CsH2AsO3S (Cm) / r²SCAN / distance to the next valence band 0.00 eV
C10H8N2O2 (C2/c) / r²SCAN+rVV10 / distance to the next valence band 0.00 eV
Rb3LaPm2Te6 (C2/m) / r²SCAN+rVV10 / distance to the next valence band 0.00 eV
AgPt$_{2}$Se$_{3}$ (P-3m1) / r²SCAN / distance to the next valence band 0.16 eV